one N2 molecule on free-standing monolayer h-BN with a 16-atom hole (four rings, fused as in pyrene) whose 10 rim atoms each carry one H, the relaxed defect's two sides differ, and one is called the upper, in its physisorption well on the upper side by r2SCAN+rVV10 -> maximum displacement magnitude u_max among sheet atoms 0.42 angstrom, total magnetization 0.00 μ_B